{"compound": "Si3N4", "space_group": "P63/m, No. 176", "system": "β-Si3N4 structure, uniaxial compression along [2-1-10], all other stress components relaxed", "method": "DFT (r2SCAN)", "remark": "the structure may change to another form before the highest stress", "length of the most stretched Si–N bond at 16% compressive strain [angstrom]": 1.764, "length of the most stretched Si–N bond at 16.2% compressive strain [angstrom]": 1.765, "length of the most stretched Si–N bond at 16.5% compressive strain [angstrom]": 1.766, "length of the most stretched Si–N bond at 17% compressive strain [angstrom]": 1.768, "length of the most stretched Si–N bond at 17.5% compressive strain [angstrom]": 1.770, "length of the most stretched Si–N bond at 18% compressive strain [angstrom]": 1.770}